Simulation summary

DFT (PBE) run on β-silicon nitride in P6_3/m, No. 176, O_N center (site 1 of 2), site fraction 1/16 finished: unit-cell parameter a = 7.648 angstrom, length of lattice vector c = 2.989 angstrom, average nearest-neighbor distance at the 3-coordinate dopant site = 1.825 angstrom, relative change in volume per atom = 0.862 %